rev-vdW-DF2 run on adsorbed Ti(CH3C(CH3)O) fragment on the Al-terminated (110) facet of Al3Ti finished: adsorbate Ti–O bond length = 2.03 Å, adsorbate C–O bond length = 1.47 Å
harmonic transition-state theory on r2SCAN+rVV10//rev-vdW-DF2 run on reaction AlH3I* + Cu* → AlH2I* + CuH* on Cu(111) (remark: the same calculation in rev-vdW-DF2 missed its lab check on barriers; a bond is so stretched that an adsorbate may be little more than its pieces) finished: log10 k_fwd (s⁻¹ per site, unit coverages) at 200 °C = 11.3, log10 k_fwd (s⁻¹ per site, unit coverages) at 300 °C = 11.6, log10 k_fwd (s⁻¹ per site, unit coverages) at 400 °C = 11.9
DD-r2SCAN run on diamond cubic Si (Fd-3m, No. 227), Re_Si, global-minimum configuration found for each charge state finished: elastic dipole P at charge +1, Fermi level at the valence band maximum, with P_ij = P δ_ij (positive for expansion of the host) = 2.1 eV
PBEsol + a Boltzmann size-effect model run on D023 Al3Zr (I4/mmm), averaged over orientations, single crystal with fully diffuse surfaces, D023 structure (remark: not checked against measurements; its bulk resistivity comes from a calculation that missed its lab check) finished: thin-film resistivity at 295 K and 5 nm thickness = 30.0 μΩ cm, thin-film resistivity at 295 K and 10 nm thickness = 21.0 μΩ cm, thin-film resistivity at 295 K and 20 nm thickness = 15.9 μΩ cm, thin-film resistivity at 295 K and 50 nm thickness = 12.7 μΩ cm
DFT-PBEsol run on Si replacing Al at the coincidence interface of NiAl(110) with O-terminated α-quartz SiO2(0001), solute coverage 1 atom per 1.74 nm², 15:8 coincidence cell, 30° rotation, SiO2 strained 2.9% and 0.8% (remark: not checked against measurements; an idealized interface, with no sites tried inside the SiO2; the partner has distorted) finished: segregation energy at the most stable site, relative to a substitutional site in bulk NiAl (negative = favorable segregation) = -0.40 eV
B2GP-PLYP-D3(BJ)//ωB97X-D3(BJ) run on gaseous TiOCl⁻, triplet, anion of: chlorooxotitanium (remark: the singlet is spin-contaminated, so the true gap is probably about twice this) finished: E(singlet) − E(triplet) = 0.16 eV
r2SCAN+rVV10 run on single Sc adatom on a free-standing pristine GaS monolayer, at its landing site finished: Sc Bader charge = 0.97 e, m_Hirshfeld(Sc) = 1.65 Bohr magnetons, total magnetisation = 3 Bohr magnetons, r_min(Sc–S) = 2.62 Å, r_min(Sc–Ga) = 2.99 Å
r2SCAN+rVV10//rev-vdW-DF2 run on the reaction SiH2CH3* → CH3* + SiH2* on Si-terminated NbSi2(10-12) (remark: the same calculation in rev-vdW-DF2 missed its lab check) finished: E_TS − E_IS, with the adsorbed reactant as initial state = 1.20 eV
CCSD(T)//ωB97X-D3(BJ) run on gas-phase proton-transfer reaction AlF3 + H2O2 → Al(OOH)F2 + HF (remark: the same calculation in ωB97M-V missed its lab check on activation energies; the saddle lies below the separated products) finished: activation enthalpy at 298 K relative to the separated reactants on the singlet surface = -4.7 kJ mol⁻¹
r2SCAN+rVV10 run on bare TiN(100), reaction [C5H4N]* + Ru(tmm)(CO)3 → [C5H4N]Ru(tmm)(CO)2* + CO (Ru(tmm)(CO)3 = tricarbonyl(trimethylenemethane)ruthenium) at a full inhibitor layer of pyridine (bound by pyridine → C5H4N* + ½ H2; 4.5 per nm²), 1.78 nm² cell (remark: not checked against measurements; from a constrained structure, not a true saddle; its electronic state is in doubt) finished: surface reaction barrier starting from the adsorbed state = 6.72 eV
r2SCAN+rVV10 run on amorphous silicon nitride with excess silicon and 13 at.% incorporated H (SiN:H, simulated as Si52N56H16), reaction Si-N + HF → Si-F + H-N of one molecule with one Si-N bond, at one 1.75 Å bond picked for a low transition state, with the attacked Si bonded to 3 N and 1 Si, and the leaving N to 3 Si at angles of 113° and 116° to the bond, in the product (remark: the glass is a bond-switching model; the attacked bond doesn't fully break) finished: distance of the departing nitrogen atom from the attacked silicon atom = 1.89 Å, internuclear distance r between the attacked silicon and the fluorine of the attacking molecule = 1.76 Å, distance between the attacking molecule's fluorine and the transferring hydrogen = 2.05 Å, N(leaving)–H(transferred) distance = 1.02 Å
r2SCAN ΔSCF on r2SCAN+rVV10 geometries run on clean Rh(111), surface Rh atom (bonded to H and 9 Rh, and to S of the adsorbate; 0.1 Å above the adsorbate-free surface's top heavy atom; one of 2 alike) beside reacted H2S (split into S (on Rh) and 2 × H (on Rh)), coverage = 1.01/nm2 (remark: other products may be lower) finished: Rh 3d5/2 core-electron binding energy (CEBE) from E_F on a scale anchored to one measured line = 307.14 eV, XPS chemical shift of Rh 3d5/2 from the substrate component = -0.08 eV, Rh 3d5/2 CLS in the initial-state approximation, relative to the substrate peak = -0.25 eV, core-hole screening contribution to the Rh 3d5/2 BE shift relative to the substrate signal = 0.17 eV
rev-vdW-DF2 on r2SCAN+rVV10 geometries run on carbon-doped oxide (SiCOH) with two CH3 for every three Si (amorphous Si27C18O45H54 model), reaction Si-O + CH3OH → Si-OCH3 + H-O of one molecule with one Si-O bond, averaged over 3 representative bonds (remark: the same calculation in r2SCAN+rVV10 missed its lab check on reaction energies; the glass is a bond-switching model) finished: reaction energy relative to the gas-phase molecule and the pristine glass (negative = exothermic) = 0.17 eV
PBE0-D3(BJ) on r2SCAN+rVV10 geometries run on organosilica glass (SiCOH) with Si:CH3 = 3:1 (model composition Si30C10O55H30), reaction Si-CH3 + NH3 → Si-NH2 + CH4 of one molecule with one Si-CH3 bond, attack at the Si of one SiO3C1 unit, 1.83 Å bond taken as typical, leaving C attached to 3 H and 1 Si at 110°, 111° and 111° to this bond (remark: the same calculation in r2SCAN+rVV10 missed its lab check on reaction energies; the glass is a bond-switching model) finished: reaction energy (relative to the gas-phase molecule and pristine glass, by-product in the gas phase, negative if exothermic) = -0.59 eV
scalar-relativistic r2SCAN run on isolated Na⁰–Re⁰ atom pair, unrestricted formalism, lowest electronic state obtained finished: net unpaired electron count at an internuclear distance of 0.6 Å = 2, net unpaired electron count at an internuclear distance of 0.7 Å = 2, net unpaired electron count at an internuclear distance of 0.8 Å = 2, net unpaired electron count at an internuclear distance of 0.9 Å = 2, net unpaired electron count at an internuclear distance of 1 Å = 2, net unpaired electron count at an internuclear distance of 1.1 Å = 2
r2SCAN on r2SCAN+rVV10 geometries run on pristine (0001) facet of β-phase Si3N4, O atom (bonded to H and C; donating an H bond to O) of intact adsorbed acetylacetone (enol), coverage = 0.67/nm2 (remark: the surface is metastable, as it has a lower form; at best metastable, as a reacted form is lower; less sure, as electrons probably drifted into a level that the hole pulls down) finished: Bader atomic charge q(O) in the core-hole final state, hole charge counted = -0.74 e, Bader electrons gained by the adsorbate upon core-hole creation (overestimates the charge transfer) = 0.33
r2SCAN+rVV10 run on α-cristobalite SiO2(101) surface with 4.9 single silanol groups per nm², O atom (in Cl3MoO; bonded to Mo) of the adsorbed product of the step O-H* + MoOCl4 → O-MoOCl3* + HCl, coverage = 0.61/nm2 (remark: the product may have lower forms) finished: d(O–Mo) = 1.65 Å, Δz above the uppermost heavy atom of the adsorbate-free surface = 2.9 Å
RPBE//rev-vdW-DF2 run on reaction MoO2F2(g) + 6 HCOOH(g) → Mo(s) + 6 CO2(g) + 3 H2(g) + 2 H2O(g) + 2 HF(g) (remark: this method missed its lab check, putting depositions too far uphill) finished: electronic energy of reaction = 0.02 eV, reaction free energy ΔG(T = 200 °C, p_i = 1 bar for each gas) = -3.93 eV, reaction free energy ΔG(T = 300 °C, p_i = 1 bar for each gas) = -4.62 eV, reaction free energy ΔG(T = 400 °C, p_i = 1 bar for each gas) = -5.31 eV
DFT (r2SCAN) run on SiO2 on Si0.75Ge0.25(110) pseudomorphic to Si, Si dangling bond (backed by three Si, a centre of the Pb family) with added F near the interface, Si0.75Ge0.25 side of interface 2, d = 0.8 Å (remark: one site in one model; the site was built around H, so may be tight; a lower structure may be missing; not checked against measurements) finished: binding energy (positive if bound) relative to interstitial F 9.5 Å into the Si0.75Ge0.25 (Fermi level at the VBM of Si0.75Ge0.25) = 2.60 eV, binding energy (positive if bound) relative to interstitial F 9.5 Å into the Si0.75Ge0.25 (Fermi level at mid-gap of Si0.75Ge0.25) = 2.87 eV, binding energy (positive if bound) relative to interstitial F 9.5 Å into the Si0.75Ge0.25 (Fermi level at the CBM of Si0.75Ge0.25) = 2.67 eV
PBEsol + Landauer transport run on interstitial B at the Σ9 (221)[1-10] symmetric tilt grain boundary in fluorite CoSi2, 2.36 solute atoms per nm² (remark: the same calculation in r2SCAN missed its lab check on pure metals' clean boundaries; the solute changed the boundary's structure; may not be converged) finished: Δγ_GB (specific resistance change from the clean GB) = 0.060 fΩ m², resistance-area product = 1.95 fΩ m², average probability of electron reflection = 61.6 %, Landauer conductance per unit area = 0.3150 ×10¹⁵ S/m²
binary-encounter-Bethe (BEB) theory on Hartree-Fock orbitals with an ωB97M-V threshold run on gaseous Si(CH2tBu)(OMe)3, name: trimethoxy(neopentyl)silane (remark: not checked against measurements) finished: k_iz (Maxwellian, T_e = 2 eV) = 3.2e-16 m³/s, k_iz (Maxwellian, T_e = 3 eV) = 3.3e-15 m³/s, k_iz (Maxwellian, T_e = 5 eV) = 2.7e-14 m³/s, k_iz (Maxwellian, T_e = 10 eV) = 1.6e-13 m³/s
transition-state theory on HSE06-D3(BJ)//r2SCAN+rVV10 run on amorphous WO3 with 4.1 OH/nm² (model of the native oxide on W), reaction O-H* + HfCpCl3 → O-Hf(C5H5)Cl2* + HCl (HfCpCl3 = trichloro(cyclopentadienyl)hafnium), surface cell area 1.46 nm², p = 10 Pa (remark: r2SCAN+rVV10 missed its lab check on sticking probabilities; a lower path may exist; one patch of a glass that a learned potential made) finished: log10 of net reaction events per site per second at 150 °C, disregarding competing reactions = 3.9, log10 of net reaction events per site per second at 250 °C, disregarding competing reactions = 3.4, log10 of net reaction events per site per second at 350 °C, disregarding competing reactions = 2.5, log10 of net reaction events per site per second at 450 °C, disregarding competing reactions = 1.8
DFT (r2SCAN) run on Cl at the coincidence interface of Ru(0001) with β-Si3N4(0001), solute coverage 1 atom per 1.58 nm², 25:3 coincidence cell, 30° rotation, Si3N4 strained 2.6% and 2.6% (remark: this method missed its lab check; an idealized interface, with no sites tried inside the Si3N4; includes a transfer of charge that parted faces wouldn't have) finished: change in ideal work of separation per segregant atom, Rice-Wang thermodynamic model, segregant on the Si3N4 fracture surface (negative if embrittling) = -3.02 eV, solute-induced change in the work of separation per unit area, with the solute left on the Si3N4 fracture surface = -0.31 J/m²
r2SCAN+rVV10 run on B2H6 on AlN(0001) with 75% of top Al sites capped by NH2 and 25% by NH3, adsorbed as the whole molecule, 1.00 per square nanometre (remark: not checked against measurements; the slab has an unscreened polarization field) finished: adsorption energy, defined as E(adsorbate/surface) − E(surface) − E(free adsorbate) = -0.27 eV